KAg (Fm-3m) by r2SCAN+rVV10 -> density 3.10 g/cm³, cohesive energy 1.75 eV/atom
Cs<sub>2</sub>CuScCl<sub>6</sub> (Fm-3m) by the Bethe-Salpeter equation (on r2SCAN's bands) -> binding energy of the lowest singlet exciton by the Bethe-Salpeter equation 0.802 eV, height of the first bright exciton above the lowest singlet 19 meV, total oscillator strength of the first bright exciton 0.13 per nm³, best-polarised oscillator strength of the first bright exciton 0.1 per nm³
LiPaN<sub>2</sub> (R-3m) by DFT (r2SCAN) (remark: without LO-TO splitting) -> highest zone-center phonon frequency 638 cm⁻¹
NaZr<sub>2</sub>TiN<sub>4</sub> (Cmmm) by a learned potential, Reuss's bound at 300 K, on a structure that the potential relaxed and DFT didn't -> Reuss bulk modulus at 300 K by a learned potential 220.3 GPa